First-principles data

[r2SCAN+D3(BJ)-ATM] CsTlCu2Cl4 in #23, (1 0 0)-oriented surface, 11.1 Å film: electron affinity (EA) = 2.35 eV
[DFT-r2SCAN] ScZr3N in #221, neutral missing Sc atom, 35-atom cell, from the pure elements: energy of formation = 2.46 eV